We ran hybrid DFT (HSE06) on α-O₂Te in P4₁2₁2 and found that its calculated widest gap near the Fermi level is 4.144 eV and its calculated gap between filled and empty levels is 4.144 eV. In the lab, it shows an optical gap of 3.75 eV (α). When Co₂Ni₇Pt₂(110) in C2/m (9.7 Å thin film) is calculated with DFT (PBEsol), the net moment is 0.83 μB per atom. When Co₂Lu₄Sn₅ in C2/m is calculated with DFT (PBEsol), the volume is 21.5 Å³ per atom. When Ba₂HgPSb(010) in P2₁/m (11.7 Å thin film) is calculated with HISS+SOC, the ionization potential is 4.01 eV. We ran DFT-LDA on MgO₇Zn₆ in R3 and found that its calculated widest gap near the Fermi level is 0.921 eV and its calculated gap between filled and empty levels is 0.921 eV. When a freestanding sheet of MnSeTe in P3m1 (2-layer-thick film) is calculated with rVV10, the net moment is 0.99 μB per atom. We ran DFT (r2SCAN) on the V_{Sc}⁰ defect (8-fold site) in CuRh₂Sc₄Zn in R3̄m (32-atom simulation cell, with respect to the elemental phases) and found that its defect formation energy is 2.37 eV. When the I_{Se} defect (site 3 of 4) in 6R-Se₂Ta (on 1 of 16 sublattice sites) is calculated with r2SCAN+D3(BJ), the lattice constant a is 3.479 Å, the lattice constant c is 38.48 Å, the mean distance from the doped site to its 3 nearest neighbours is 2.858 Å and the change in volume per atom is 2.432 %. When Co₅Fe(110) in P4/mmm (6.9 Å thin film) is calculated with DFT (r2SCAN), the net moment is 2.00 μB per atom. We ran DFT (r2SCAN) on the (110) surface of NbCu2Zn3 in P4/mmm (4.0 Å film) and found that its surface energy is 1.56 J/m². When the V_{In}⁰ defect (site 3 of 4) in ordered MgIn₄.₅Ga₀.₅ in P4/mmm (24-atom simulation cell, with respect to the elemental phases) is calculated with mBEEF (remark: doubtful: it includes the strain energy of another functional's geometry), the defect formation energy is 0.41 eV. We ran hybrid DFT (HSE06) on FePtNi2 in I4/mmm and found that its calculated band gap is 0.00 eV.